- Ta5Sn (Cmmm, #65): DFT-HSE06 (remark: doubtful: it includes the strain energy of another functional's geometry) E_form -0.10 eV per atom
- Li2CaBr4 (C2/m, #12): r²SCAN+D3(BJ)-ATM E_form -2.13 eV per atom
- CrPt4 (I4/m): DFT-HSE06 (remark: not the ground state) E_form -0.25 eV per atom
- WNi2Pt2 (C2/m, #12): BEEF-vdW E_form -0.20 eV per atom
- V5Al (Cmmm, #65): rMS-RPBEl E_form -0.11 eV per atom
- Mg4IrPdGe2 (P-6m2, #187): r²SCAN-L E_form -0.44 eV per atom
- WCuNi2 (I-4m2, #119): MACE-MPA-0 (machine-learned potential) E_form 0.11 eV per atom
- PdPt2Sb2 (R-3m, #166): TPSS (remark: doubtful: it includes the strain energy of another functional's geometry) E_form -0.35 eV per atom
- LiKAl2S4 (I-4, #82): DFT-r2SCAN E_form -1.43 eV per atom
- Sr2ZnO2I2 (C2/m, #12): DFT-PBEsol E_form -2.10 eV per atom
- WRuCo2 (P4/mmm, #123): DFT-PBEsol E_form -0.06 eV per atom
- VW2N3 (R32): LAK E_form -0.56 eV per atom
- CdGa2O4 spinel: DFT (LDA) E_form -2.00 eV per atom [experimental value: formation enthalpy -1355 kJ/mol (298 K)]
- MgBe4CdTe6 (P3, #143): PET-OMat-S (machine-learned potential) E_form -0.41 eV per atom
- Ti3WCN3 (P4/mmm, #123): DFT-HSE06 E_form -1.22 eV per atom
- In3GaBi4 (P-4m2, #115): DFT-PBEsol E_form 0.06 eV per atom